binary-encounter-Bethe (BEB) theory on G0W0 levels//ωB97X-D3(BJ) predicts that gaseous HfCl2(NH2)2 (name: diamidodichlorohafnium) (remark: not checked against measurements) has a maximum total electron ionization cross section σ_max of 16.9 Å² and an incident electron energy at maximum ionization cross section of 71 eV. binary-encounter-Bethe (BEB) theory on Hartree-Fock orbitals with an ωB97M-V threshold gives gaseous GeH2Me2 (name: dimethylgermane) (remark: this method missed its lab check) a maximum total electron ionization cross section σ_max of 10.1 Å².